PBEsol predicts that Ag2InAsS4 [#82] (remark: doubtful) has a directional harmonic mean hole mass ⟨1/m_h*⟩⁻¹ of 3.819 m0.
SCAN predicts that MgSnS3 [#15] (remark: doubtful) has a directional harmonic mean hole mass ⟨1/m_h*⟩⁻¹ of 1.375 m0.